First-principles data

Au5Ga3 in P4/mmm, on the lattice of Au5Al3 / DFT (PBEsol) / D(E) averaged from about 0.2 eV below to about 0.2 eV above E_F 0.286 states/eV per atom
LaNiRuGe2 in I-4m2 / hybrid DFT (HSE06) / D(E) averaged from about 0.2 eV below to about 0.2 eV above E_F 0.296 states/eV per atom
hexagonal Ag3Co2Hf3 in P-62m / r²SCAN+rVV10 / D(E) averaged from about 0.2 eV below to about 0.2 eV above E_F 0.578 states/eV per atom
trigonal CMo3N2Ti3 in P31m / r²SCAN+D3(BJ)-ATM / D(E) averaged from about 0.2 eV below to about 0.2 eV above E_F 0.388 states/eV per atom
monoclinic IrRhSi2 in P2_1/m, under biaxial strain of +1% in the (010) plane, other dimensions fixed / AM05 (remark: doubtful: the average over energy may be far from the value at the Fermi level itself, and can even change the other way) / D(E) averaged from about 0.2 eV below to about 0.2 eV above E_F 0.346 states/eV per atom
tetragonal Ba2O4Sc in I4/mmm / BLYP / D(E) averaged from about 0.2 eV below to about 0.2 eV above E_F 1.186 states/eV per atom
Ag7Ga in Fmmm / rMS-RPBEl / D(E) averaged from about 0.2 eV below to about 0.2 eV above E_F 0.280 states/eV per atom
orthorhombic Co2NbTa3W2 in Pmm2, using the Ta3NbW2Ru2 cell parameters / MS-B86bl / D(E) averaged from about 0.2 eV below to about 0.2 eV above E_F 0.727 states/eV per atom / spin polarization near the Fermi level 45.46 % / largest local spin magnetic moment μ_spin 1.526 Bohr magnetons